First-principles data

Formula	System	Method	Remark	Isotropic ²⁹Si hyperfine parameter A_iso [MHz]	²⁹Si anisotropic hyperfine parameter b (with A∥ = a + 2b) [MHz]
diamond cubic elemental silicon	Osᵢ center, charge +1, spin 1/2, about D2d symmetry, nucleus: Si with 4 Si at 2.35 Å, 5.95 Å from the atom with the most spin, mean of 4 alike	PBEsol on HSE06 geometries	sensitive to the k-mesh; the isotropic part lacks core polarization	-8.29	-0.86